Simulation summary

## MgTi4AlC2 (P-6m2, hexagonal)
MACE-MPA-0 (machine-learned potential) results
bulk modulus: 123 GPa